We ran r²SCAN+SOC on the (001) surface of BaMgAg (space group Pnma) (9.0 Å film) and found that its theoretical band gap is 0.0 eV.
We ran PBEsol on La3NdTe4Cl4 (space group I4mm) (remark: doubtful: the gap is so narrow that the bands may be crossed or inverted) and found that its theoretical band gap is 0.1 eV.
When UCrO$_{4}$(001) surface (space group P2$_{1}$/c) (8.0 Å thick film) is calculated with r2SCAN (remark: doubtful), the theoretical band gap is 0.9 eV.
When Li$_{4}$Ti$_{4}$Pt$_{4}$Al$_{3}$Ga (space group I4mm) is calculated with HSE06, the theoretical band gap is 0.0 eV.